According to r²SCAN+rVV10, the reaction Ta-N + HF → Ta-F + H-N of one molecule with one Ta-N bond in amorphous Ta3N5 (at one 1.91 Å bond picked as typical, with the attacked Ta bonded to 5 N, and the leaving N to 3 Ta at angles of 118° and 127° to the bond, in the product) (remark: a learned potential made the glass; other bonds change too; the molecule splits at another bond first; the attacked bond doesn't fully break) has a Bader charge of the attacked Ta of 2.60 e, a Bader charge of the leaving N of -1.55 e, a Bader charge of the molecule's F of -0.75 e and a Bader charge of the transferred H of 0.46 e.
According to r²SCAN+rVV10, the reaction Ta-O + H2 → Ta-H + H-O of one molecule with one Ta-O bond in a-Ta2O5 (at the TS for cleavage of one typical Ta–O bond (length 2.02 Å, Ta–O–Ta angle 167°, Ta center bound to 6 O, departing O to 2 Ta)) (remark: a learned potential made the glass; reducing the cations instead may be far more favourable; the attacked bond doesn't fully break; a higher saddle may lie on the way) has a Bader charge of the attacked Ta of 2.82 e, a Bader charge of the leaving O of -1.22 e, a Bader charge of the molecule's attacking H of -0.40 e and a Bader charge of the transferred H of 0.64 e.